Simulation summary

| compound | case | method | remark | oxygen K-edge absorption threshold shift ΔE relative to the same atom in the absence of the defect [eV] | E_centroid(with defect) − E_centroid(without defect) for the same atom's O K-edge absorption [eV] |
|---|---|---|---|---|---|
| Ga₂O₃ with an amorphous structure | O atom (neighbours Ga at 1.82 Å (which has 4 O), Ga at 1.94 Å (5 O), Ga at 1.98 Å (6 O); 2.28 Å from the defect) at an O vacancy (charge +2; the missing O was bonded to 3 Ga; nearest metals Ga at 2.1 Å, Ga at 2.1 Å, Ga at 2.2 Å, Ga at 3.1 Å and Ga at 3.1 Å) | r2SCAN with half a core hole | such values missed their lab check; a learned potential made the glass | -0.45 | -0.34 |
| amorphous oxide of Ga and Zn in the atomic ratio 5:1 | O atom (of a hydroxyl; neighbours Ga at 1.90 Å (which has 4 O), Ga at 1.90 Å (4 O); H at 0.969 Å; 0.97 Å from the defect) at interstitial H (charge +1; as a hydroxyl; nearest metals Ga at 2.5 Å, Ga at 2.5 Å, Ga at 2.8 Å, Zn at 3.1 Å and Zn at 3.3 Å) | r2SCAN with half a core hole | such values missed their lab check; a learned potential made the glass | 2.59 | 1.77 |